amorphous indium zinc oxide with an atomic In:Zn ratio of 1:3, Zn atom (bonded to 4 O at 1.96 to 2.08 Å) (the lower in coupling of 2 such), sample 5, generated by quenching, no defect introduced / LAK on r2SCAN geometries (remark: such values missed their lab check; a learned potential made the glass) / QCC C_Q for Zn-67: 18.3 MHz
isolated Sb atom adsorbed on the basal plane of single-layer 1T-SnS<sub>2</sub>, without surface reaction / HSE06+D3(BJ)//r2SCAN+rVV10 (remark: the same calculation in r2SCAN+rVV10 missed its lab check) / adatom binding energy E<sub>b</sub>, free-atom reference (positive = bound): 0.85 eV
an NbOI2-type monolayer of NbOI2, at -2% strain along the halogen-bridged axis with the other axis held, relaxed from a polar start / r2SCAN+rVV10 (remark: not checked against measurements) / valence band maximum relative to the vacuum above (at X): -5.566 eV / conduction band minimum at Y relative to the top vacuum level: -4.396 eV
(0001) surface of α-quartz (SiO<sub>2</sub>) with 9.7 geminal silanol groups per nm², C atom (in C4H12N, which has no bond to the surface; bonded to 2 H, N and C; one of 2 alike) of reacted HNEt2 (turned into C4H12N (with H from the slab, with no bond to the surface)), 0.70 nm⁻² coverage / PBEsol ΔSCF on r2SCAN+rVV10 geometries (remark: not checked against measurements; other products may be lower) / core-level C 1s binding-energy shift (relative to C bonded to 2 H, N and C in gaseous HNEt2): 1.12 eV
fluorinated bixbyite In2O3(111), with 3.4 F per nm², reaction In(OH)* + 2 F* → In vacancy + InF2(OH)(g) at a top In atom (originally bonded to 3 O and 3 F), 1.78 nm² cell / HSE06-D3(BJ)//r2SCAN+rVV10 (remark: not checked against measurements) / energy cost of releasing the etch product from the surface into the gas phase: 6.29 eV
ZrSiO<sub>4</sub> in I4<sub>1</sub>/amd, tetragonal, H at an interstitial site complexed with H at an interstitial site, charge 0, C2 symmetry, local vibrational mode: the highest of 2, mainly a stretch of H-H / RPBE at r2SCAN's lattice / ν<sub>harm</sub>: 4343 cm^-1
SiH(CH3)3 adsorbed on Ir(111) precovered with 3.1 acac per nm², 1.61 nm² cell, acac: acetylacetonate / RPBE//rev-vdW-DF2 (remark: the same calculation in rev-vdW-DF2 missed its lab check on clean surfaces; it may split as it lands; the layer has a lower arrangement that the search missed; the search may have missed a lower arrangement of the layer; the clean surface's cell may differ in width) / change in adsorption energy relative to the clean surface (positive = weaker binding): -0.03 eV
gaseous C2F5CN, name: pentafluoropropionitrile / binary-encounter-Bethe (BEB) theory on G0W0 levels//ωB97X-D3(BJ) (remark: not checked against measurements) / electron energy at the ionization cross section maximum: 112 eV